formula & space group & functional & result \\
\hline
VNi5 & C2/m & r²SCAN & mean atomic volume 10.7 Å3/atom \\
K$_{3}$Ni$_{2}$O$_{4}$ & P2$_{1}$/m, monoclinic & r2SCAN+U & C46 8.6 GPa \\